Calculated properties

barium lead tin oxide (BaPbSn2O6) (P4/mmm, no. 123)
functional: r2SCAN
volume: 13.9 Å³ per atom

RhNi2Al3 intermetallic (P4/mmm, no. 123)
functional: PBEsol
volume: 12.2 Å³ per atom

Ti4Nb4Zn intermetallic (I4/mmm, no. 139)
functional: PET-MAD-S 1.6 (machine-learned potential)
volume: 17.2 Å³ per atom

Ru3Co (P63/mmc)
functional: MACE-MPA-0 (machine-learned potential)
volume: 13.0 Å³ per atom